Computed values

Task: estimate the rev-vdW-DF2 result for the reaction H2* → 2 H* on Si-terminated TiSi(210) (axes b < c < a).
Answer: length of the breaking H-H bond at the TS 1.36 angstrom, absolute value of the transition-state imaginary frequency, frozen slab 867 cm-1, Bader charge on the adsorbate in the transition state (net) -0.64 e and ZPE(TS) − ZPE(reactant state) -0.14 eV

Task: estimate the rev-vdW-DF2 result for the H2* → 2 H* step over Ru(0001) with ethylcyclopentadienyl (EtCp) preadsorbed at 1.3 ligands/nm² (1.59 nm² surface supercell).
Answer: length of the breaking H-H bond at the TS 1.14 angstrom, absolute value of the transition-state imaginary frequency, frozen slab 696 cm-1, Bader charge on the adsorbate in the transition state (net) -0.14 e and ZPE(TS) − ZPE(reactant state) -0.06 eV